Calculated properties

Crystal; Space group; System; Method; Remark; Result; measured
CdS; R3m; +1.5% biaxial strain in the (0001) plane; r²SCAN; -; lowest ω_opt(Γ) (< 0 if imaginary) 30.55 cm^-1; -
PtPd2Cd; P4/mmm, No. 123; -; PET-OMAD-S (machine-learned potential); -; lowest ω_opt(Γ) (< 0 if imaginary) 121.2 cm^-1; -
BaCu2Al; R-3m, No. 166; under uniaxial strain of +1.5% in the [0001] direction; LDA; -; lowest ω_opt(Γ) (< 0 if imaginary) 59.42 cm^-1; -
InGa3AsSb3; R3m, No. 160; ε_biax = -4.5% in the (0001) plane; r²SCAN; -; lowest ω_opt(Γ) (< 0 if imaginary) 30.00 cm^-1; -
Ag2H6P2IBr; Pm, No. 6; -; PBEsol; -; "lowest ω_opt(Γ) (< 0 if imaginary) 23.03 cm^-1; average high-frequency dielectric constant 4.509; directionally averaged long-wavelength refractive index 2.123"; -
Pb4CGe3; P-4m2; -1.5% biaxial strain in the (001) plane; PBEsol; -; lowest ω_opt(Γ) (< 0 if imaginary) 22.17 cm^-1; -
Cs2K2BeAs2; R-3m, No. 166; -; PBEsol; -; lowest ω_opt(Γ) (< 0 if imaginary) 29.95 cm^-1; -
Sc3Rh2Pt; P4/mmm; -; PET-MAD-S 1.6 (machine-learned potential); -; lowest ω_opt(Γ) (< 0 if imaginary) 76.80 cm^-1; -
ZrTa2C; Cmmm; +1% biaxial strain in the (001) plane; HSE06; -; lowest ω_opt(Γ) (< 0 if imaginary) 119.7 cm^-1; -
BaAs2; C2/c, No. 15; -; PET-MAD-S 1.6 (machine-learned potential); doubtful: it relaxed to a cell whose proportions differ from the given one's by over 8%; lowest ω_opt(Γ) (< 0 if imaginary) 71.20 cm^-1; -
BaSrCo2Ga2Sn4; Amm2, No. 38; -; PET-OMat-S (machine-learned potential); -; lowest ω_opt(Γ) (< 0 if imaginary) 54.11 cm^-1; -
WHfSe3Te; P3m1, No. 156; in the unit cell of WTiSe3Te; rVV10; -; lowest ω_opt(Γ) (< 0 if imaginary) 14.57 cm^-1; -
YPdP; P63/mmc, No. 194; ε_biax = +1% in the (0001) plane; PBEsol; -; lowest ω_opt(Γ) (< 0 if imaginary) 37.36 cm^-1; -
W2TiSi2C5; R3m; +1% uniaxial strain along [0001]; PBEsol; -; lowest ω_opt(Γ) (< 0 if imaginary) 45.56 cm^-1; -
MgLa3Y2; P4/mmm, No. 123; under uniaxial strain of +1.5% in the [110] direction; PBEsol; -; lowest ω_opt(Γ) (< 0 if imaginary) 50.78 cm^-1; -
PdSi2; Fm-3m, No. 225; in the unit cell of NiSi2; PET-OMat-S (machine-learned potential); -; lowest ω_opt(Γ) (< 0 if imaginary) 355.1 cm^-1; -
EuOH; R-3m, No. 166; -; PBEsol; -; lowest ω_opt(Γ) (< 0 if imaginary) 99.57 cm^-1; -
In4GaP4Sb; Imm2, No. 44; -; PBEsol; -; lowest ω_opt(Γ) (< 0 if imaginary) 34.18 cm^-1; -
LaIr2Al3; P6/mmm, No. 191; -; MACE-MPA-0 (machine-learned potential); -; lowest ω_opt(Γ) (< 0 if imaginary) 63.18 cm^-1; -
10H-SiC; P3m1; at 16 GPa; r²SCAN; -; "lowest ω_opt(Γ) (< 0 if imaginary) 95.01 cm^-1; average high-frequency dielectric constant 6.473; directionally averaged long-wavelength refractive index 2.544; extraordinary minus ordinary refractive index 0.045"; "SiC (hexagonal (synthetic moissanite), P63mc) at ambient pressure: size of the birefringence = 0.043 (single crystal, at 589 nm); SiC (phase not stated) at ambient pressure: electronic permittivity = 6.7 (approximate), refractive index = 2.68 (average)"
Rb2BaThSe4; P2/m, No. 10; -; r²SCAN; -; "lowest ω_opt(Γ) (< 0 if imaginary) 44.62 cm^-1; average high-frequency dielectric constant 4.440; directionally averaged long-wavelength refractive index 2.107"; -
Ti3Co2Ga3; P-62m, No. 189; -; HSE06; -; lowest ω_opt(Γ) (< 0 if imaginary) 123.4 cm^-1; -
Zn3Te2Cl2; I213, No. 199; -; PBE0-1/3+SOC; -; lowest ω_opt(Γ) (< 0 if imaginary) 20.71 cm^-1; -
In2AlGaP3As; Cm, No. 8; -; r²SCAN; -; "lowest ω_opt(Γ) (< 0 if imaginary) 67.64 cm^-1; average high-frequency dielectric constant 9.384; directionally averaged long-wavelength refractive index 3.063"; -
tantalum pentoxide; C2/m, No. 12; ε_biax = -1% in the (100) plane; PBEsol; -; "lowest ω_opt(Γ) (< 0 if imaginary) 81.00 cm^-1; average high-frequency dielectric constant 3.776; directionally averaged long-wavelength refractive index 1.943"; unstrained Ta2O5 (phase not stated): electronic permittivity = 4.84 (refractive index squared), refractive index = 2.24 (single crystal, at 514.5 nm)
KCd2InSe4; I-42m, No. 121; ε_biax = +1% in the (001) plane; PBEsol; doubtful: it relaxed to a cell whose proportions differ from the given one's by over 8%; lowest ω_opt(Γ) (< 0 if imaginary) 33.15 cm^-1; -
SrPbHf2O6; Imm2; -; PBEsol; -; "lowest ω_opt(Γ) (< 0 if imaginary) 38.79 cm^-1; average high-frequency dielectric constant 5.419; directionally averaged long-wavelength refractive index 2.328"; -
Ti4NiPd; P4/mmm, No. 123; -; HSE06; -; lowest ω_opt(Γ) (< 0 if imaginary) 109.2 cm^-1; -
Ti3Fe2Zn; P4/mmm; -; r²SCAN; -; lowest ω_opt(Γ) (< 0 if imaginary) 104.0 cm^-1; -
RbAgSb2S4; C2, No. 5; in the unit cell of RbKSb2S4; r²SCAN; doubtful: a control may not isolate what it is meant to, or may not be quite as described; lowest ω_opt(Γ) (< 0 if imaginary) -79.42 cm^-1; -
rhombohedral Bi; R-3m; +0.8% biaxial strain in the (11-20) plane; HSE06; -; lowest ω_opt(Γ) (< 0 if imaginary) 92.23 cm^-1; -
CSi3; C2/m, No. 12; -; PET-OMat-S (machine-learned potential); -; lowest ω_opt(Γ) (< 0 if imaginary) 110.0 cm^-1; -